DFT results

| crystal | system | theory | remark | net number of Nb atoms deposited per unit area per cycle at 100 °C [atoms/nm²] | net number of Si atoms deposited per unit area per cycle at 100 °C [atoms/nm²] | net number of Nb atoms deposited per unit area per cycle at 200 °C [atoms/nm²] | net number of Si atoms deposited per unit area per cycle at 200 °C [atoms/nm²] | net number of Nb atoms deposited per unit area per cycle at 300 °C [atoms/nm²] | net number of Si atoms deposited per unit area per cycle at 300 °C [atoms/nm²] |
|---|---|---|---|---|---|---|---|---|---|
| thermal ALD cycle NbF5 → purge → SiCl4 → purge → H2 → purge for NbSi2 on the Si-terminated (10-12) surface of NbSi2 | doses: 10 Pa for 2 s then 100 Pa for 10 s then 100 Pa for 10 s, with 5 s purges | a mean-field microkinetic model on rev-vdW-DF2 (worse than guessing on published processes) | this model missed its lab check; saturation is unsure, as dense layers rebuild the surface; no growth of NbSi2; that may be false, as this functional puts deposition too far uphill; not yet steady | 0.00 | 0.00 | 0.00 | -0.0056 | 0.0090 | 0.0054 |